amorphous indium gallium zinc oxide with an atomic ratio of In:Ga:Zn = 2:1:3, In atom (neighbours O at 2.13, 2.13, 2.20, 2.20 and 2.58 Å; H at 1.88 Å; nearest metal In at 3.16 Å; 1.88 Å from the defect) at an O vacancy holding two H (charge 0; as two H on metals; the missing O was bonded to 1 In and 2 Zn; nearest metals Zn at 2.2 Å, In at 2.2 Å, Zn at 2.4 Å, In at 2.9 Å and Zn at 3.2 Å); r²SCAN (remark: not checked against measurements; a learned potential made the glass; with the core hole its sign may differ); In 1s BE shift (initial state only) vs. mean In BE of the defect-free film: 0.26 eV; In 1s BE shift (initial state only, same atom, defective minus pristine): 0.23 eV
amorphous indium gallium zinc oxide with an atomic ratio of In:Ga:Zn = 10:1:1, In atom (bonded to 5 O; 3.22 Å from the defect) at interstitial H (charge -1; as a hydroxyl; nearest metals In at 2.6 Å, In at 2.6 Å, In at 2.8 Å, In at 2.9 Å and In at 3.0 Å); r²SCAN (remark: not checked against measurements; a learned potential made the glass; it may ionize in a larger cell; metals trap two of the electrons, and in HSE06 such forms are almost never as stable as charge +1; includes a lasting rearrangement of the glass; without the cell's charged background, about 0.2 eV higher per unit of positive charge; with the core hole its sign may differ); In 1s BE shift (initial state only) vs. mean In BE of the defect-free film: 0.07 eV; In 1s BE shift (initial state only, same atom, defective minus pristine): 0.21 eV
InGaZnO<sub>4</sub> in a low-density amorphous state at 5.24 g/cm³, In atom (with a share of the trapped electrons; neighbours O at 2.06, 2.14 and 2.17 Å; nearest metal In at 2.84 Å; 1.57 Å from the defect) at an O vacancy holding one H (charge -1; as H on metal; the missing O was bonded to 2 In and 1 Zn; nearest metals In at 1.6 Å, In at 1.8 Å, Zn at 2.2 Å, Zn at 2.6 Å and In at 3.4 Å); r²SCAN (remark: not checked against measurements; a learned potential made the glass; metals trap two of the electrons, and in HSE06 such forms are almost never as stable as charge +1; without the cell's charged background, about 0.2 eV higher per unit of positive charge; with the core hole its sign may differ); In 1s BE shift (initial state only) vs. mean In BE of the defect-free film: 0.14 eV; In 1s BE shift (initial state only, same atom, defective minus pristine): 0.38 eV
amorphous In-Ga-Zn oxide (In:Ga:Zn = 3:2:1), In atom (bonded to 5 O; 3.96 Å from the defect) at an O vacancy (charge +2; the missing O was bonded to 2 In and 1 Ga; nearest metals In at 2.2 Å, Ga at 2.3 Å, In at 2.6 Å, In at 3.0 Å and Ga at 3.4 Å); r²SCAN (remark: not checked against measurements; a learned potential made the glass; without the cell's charged background, about 0.2 eV higher per unit of positive charge; with the core hole its sign may differ); In 1s BE shift (initial state only) vs. mean In BE of the defect-free film: 0.08 eV; In 1s BE shift (initial state only, same atom, defective minus pristine): -0.14 eV
amorphous In-Ga-Zn oxide (In:Ga:Zn = 3:1:2), In atom (bonded to 5 O and 1 H; to 6 O without the defect; 1.99 Å from the defect) at an O vacancy holding one H (charge +1; as H on metal; the missing O was bonded to 2 In, 1 Ga and 1 Zn; nearest metals In at 2.0 Å, In at 2.2 Å, Ga at 2.3 Å, Zn at 2.9 Å and Ga at 3.3 Å); r²SCAN (remark: not checked against measurements; a learned potential made the glass; without the cell's charged background, about 0.2 eV higher per unit of positive charge; with the core hole its sign may differ); In 1s BE shift (initial state only) vs. mean In BE of the defect-free film: -0.18 eV; In 1s BE shift (initial state only, same atom, defective minus pristine): 0.07 eV
a-InGaO (In:Ga = 1:1), In atom (with a share of the trapped electrons; neighbours O at 2.10, 2.13, 2.28, 2.28 and 2.40 Å; nearest metal Ga at 2.76 Å; 1.99 Å from the defect) at an O vacancy (charge 0; the missing O was bonded to 3 In and 1 Ga; nearest metals Ga at 1.7 Å, In at 2.0 Å, In at 2.5 Å, In at 2.7 Å and In at 3.2 Å); r²SCAN (remark: not checked against measurements; a learned potential made the glass; it may ionize in a larger cell; with the core hole its sign may differ); In 1s BE shift (initial state only) vs. mean In BE of the defect-free film: -0.13 eV; In 1s BE shift (initial state only, same atom, defective minus pristine): 0.31 eV
a-InGaO (In:Ga = 3:1), In atom (bonded to 6 O; 3.66 Å from the defect) at interstitial H (charge -1; as H on metal; nearest metals In at 1.8 Å, In at 2.0 Å, Ga at 3.3 Å, Ga at 3.4 Å and Ga at 3.5 Å); r²SCAN (remark: not checked against measurements; a learned potential made the glass; usually not the lowest form at this charge; includes a lasting rearrangement of the glass; without the cell's charged background, about 0.2 eV higher per unit of positive charge; with the core hole its sign may differ); In 1s BE shift (initial state only) vs. mean In BE of the defect-free film: -0.36 eV; In 1s BE shift (initial state only, same atom, defective minus pristine): -0.42 eV
In<sub>2</sub>O<sub>3</sub> in the amorphous phase, In atom (bonded to 4 O; to 6 O without the defect; 3.09 Å from the defect) at an O vacancy holding two H (charge 0; as two H on metals; the missing O was bonded to 4 In; nearest metals In at 1.8 Å, In at 2.4 Å, In at 2.5 Å, In at 3.1 Å and In at 3.7 Å); r²SCAN (remark: not checked against measurements; a learned potential made the glass; with the core hole its sign may differ); In 1s BE shift (initial state only) vs. mean In BE of the defect-free film: 0.54 eV; In 1s BE shift (initial state only, same atom, defective minus pristine): 0.39 eV
a-InZnO (In:Zn = 1:1), In atom (bonded to 5 O; to 4 O without the defect; 3.92 Å from the defect) at an O vacancy (charge 0; the missing O was bonded to 2 In and 1 Zn; nearest metals In at 1.7 Å, Zn at 2.0 Å, In at 2.2 Å, In at 3.1 Å and Zn at 3.8 Å); r²SCAN (remark: not checked against measurements; a learned potential made the glass; with the core hole its sign may differ); In 1s BE shift (initial state only) vs. mean In BE of the defect-free film: 0.22 eV; In 1s BE shift (initial state only, same atom, defective minus pristine): -0.11 eV
amorphous indium gallium zinc oxide with an atomic ratio of In:Ga:Zn = 1:2:1, In atom (bonded to 5 O; 3.06 Å from the defect) at an O vacancy (charge 0; the missing O was bonded to 1 In and 2 Ga; nearest metals In at 1.6 Å, Ga at 1.7 Å, Ga at 2.9 Å, In at 3.1 Å and Zn at 3.4 Å); r²SCAN (remark: not checked against measurements; a learned potential made the glass; includes a lasting rearrangement of the glass; with the core hole its sign may differ); In 1s BE shift (initial state only) vs. mean In BE of the defect-free film: 0.47 eV; In 1s BE shift (initial state only, same atom, defective minus pristine): -0.05 eV
amorphous indium gallium zinc oxide with an atomic ratio of In:Ga:Zn = 3:1:1, In atom (bonded to 5 O; 2.69 Å from the defect) at an O vacancy holding two H (charge 0; as two H on metals; the missing O was bonded to 3 In and 1 Ga; nearest metals Ga at 1.8 Å, In at 2.3 Å, In at 2.7 Å, In at 2.7 Å and In at 3.4 Å); r²SCAN (remark: not checked against measurements; a learned potential made the glass; with the core hole its sign may differ); In 1s BE shift (initial state only) vs. mean In BE of the defect-free film: 0.33 eV; In 1s BE shift (initial state only, same atom, defective minus pristine): 0.08 eV
amorphous indium gallium zinc oxide with an atomic ratio of In:Ga:Zn = 2:1:1, In atom (neighbours O at 2.03, 2.05, 2.07, 2.19 and 2.52 Å; nearest metal Ga at 3.07 Å; 3.07 Å from the defect) at interstitial H (charge +1; as a hydroxyl; nearest metals Zn at 2.5 Å, In at 2.5 Å, In at 2.6 Å, Ga at 2.7 Å and In at 3.1 Å); r²SCAN (remark: not checked against measurements; a learned potential made the glass; without the cell's charged background, about 0.2 eV higher per unit of positive charge; with the core hole its sign may differ); In 1s BE shift (initial state only) vs. mean In BE of the defect-free film: 0.46 eV; In 1s BE shift (initial state only, same atom, defective minus pristine): 0.31 eV
amorphous indium gallium zinc oxide with an atomic ratio of In:Ga:Zn = 1:1:2, In atom (bonded to 6 O; 2.80 Å from the defect) at interstitial H (charge +1; as a hydroxyl; nearest metals Zn at 2.3 Å, In at 2.6 Å, In at 2.8 Å, Ga at 2.8 Å and Zn at 3.3 Å); r²SCAN (remark: not checked against measurements; a learned potential made the glass; without the cell's charged background, about 0.2 eV higher per unit of positive charge; with the core hole its sign may differ); In 1s BE shift (initial state only) vs. mean In BE of the defect-free film: 0.06 eV; In 1s BE shift (initial state only, same atom, defective minus pristine): 0.34 eV
amorphous indium gallium zinc oxide with an atomic ratio of In:Ga:Zn = 4:1:1, In atom (bonded to 6 O; 3.93 Å from the defect) at interstitial H (charge +1; as a hydroxyl; nearest metals Ga at 2.4 Å, In at 2.7 Å, In at 2.7 Å, Ga at 2.9 Å and Ga at 3.1 Å); r²SCAN (remark: not checked against measurements; a learned potential made the glass; without the cell's charged background, about 0.2 eV higher per unit of positive charge; with the core hole its sign may differ); In 1s BE shift (initial state only) vs. mean In BE of the defect-free film: -0.14 eV; In 1s BE shift (initial state only, same atom, defective minus pristine): 0.05 eV
amorphous indium gallium zinc oxide with an atomic ratio of In:Ga:Zn = 5:1:3, In atom (bonded to 6 O; 3.72 Å from the defect) at an O vacancy holding two H (charge 0; as two H on metals; the missing O was bonded to 3 In and 1 Zn; nearest metals In at 1.9 Å, In at 2.5 Å, In at 2.5 Å, Zn at 2.6 Å and In at 3.6 Å); r²SCAN (remark: not checked against measurements; a learned potential made the glass; with the core hole its sign may differ); In 1s BE shift (initial state only) vs. mean In BE of the defect-free film: 0.22 eV; In 1s BE shift (initial state only, same atom, defective minus pristine): 0.04 eV
amorphous indium gallium zinc oxide with an atomic ratio of In:Ga:Zn = 4:2:3, In atom (bonded to 5 O; 3.17 Å from the defect) at interstitial H (charge +1; as a hydroxyl; nearest metals Zn at 2.3 Å, Zn at 2.4 Å, Zn at 2.8 Å, In at 2.9 Å and Zn at 2.9 Å); r²SCAN (remark: not checked against measurements; a learned potential made the glass; without the cell's charged background, about 0.2 eV higher per unit of positive charge; with the core hole its sign may differ); In 1s BE shift (initial state only) vs. mean In BE of the defect-free film: 0.04 eV; In 1s BE shift (initial state only, same atom, defective minus pristine): 0.06 eV